Calculated properties

r²SCAN predicts that copper(III) fluoride (CuF₃) (space group Fd3̄m) has an E_f of -1.64 eV per atom. r²SCAN predicts that TiNi₆B₃ (space group P6₃mc) has a V/N of 9.5 Å³/atom. GGA-PBE gives NaSr5Sn2Bi (space group Imm2) an E_f of -0.62 eV per atom. r2SCAN+rVV10 predicts that BiCoS₃ (space group Pnma) has a first-step O₂ uptake by mass of 6.6 %. r²SCAN predicts that Li₅Mn₂NbO₈ (space group I4/m) has a D_calc of 4.23 g/cm3, a formation energy ΔEcp relative to the most competing phases of 91 meV per atom and a cohesive energy of the solid of 5.04 eV per atom. r²SCAN predicts that molybdenum diboride (MoB₂) (space group P6̄m2) has a D_calc of 7.19 g/cm3, a formation energy ΔEcp relative to the most competing phases of 36 meV per atom, a cohesive energy of the solid of 6.42 eV per atom and a DOS at the Fermi level of 0.25 per eV per atom. When MoB2 (hexagonal, P6/mmm) is measured, the density is 7.99 g/cm³ (theoretical density from lattice) and the cohesive energy is 6.55 eV per atom (atomization energy from thermochemical data at 298 K). r2SCAN, static, by perturbation theory predicts that iodine pentoxide (I₂O₅) (space group Pc) has a zero-frequency second-order non-linear optical coefficient d of the powder of 11.91 pm/V and a maximum co-polarised NLO coefficient d in the static limit of 17.21 pm/V. GGA-PBE predicts that Ce₂Rh₃Si₅ (space group Ibam) has an E_f of -0.97 eV per atom. r²SCAN gives Li₃Sr₂CaAs₃ (space group P6̄m2) a V/N of 23.0 Å³/atom. the free ion's multiplets predicts that YbHO (space group F4̄3m) has a theoretical free-ion effective moment per f ion at 300 K of 4.5 μ_B. G0W0 from r2SCAN, before the exciton gives palmierite-type Ba₃Nb₂O₈ a one-shot GW bandgap before subtracting the exciton binding energy of 6.63 eV. r²SCAN predicts that Ba2Fe5O10 (space group R-3m) has a magnetization M of 0.65 μB/atom. r2SCAN+U predicts that CdFeOCl₃ (space group P2/m) has an E_f of -1.28 eV per atom. r2SCAN+U predicts that RbCoF₄ (space group P4/mmm) has an E_f of -2.51 eV per atom. r2SCAN+rVV10 gives Ba₃Cd₂O₃Se₂ (space group R3m) a D_calc of 5.77 g/cm3 and a cohesive energy of the solid of 4.38 eV per atom. GGA-PBE predicts that Sm₂Ni₃Ge (space group R3̄m) has a compression modulus of 107 GPa.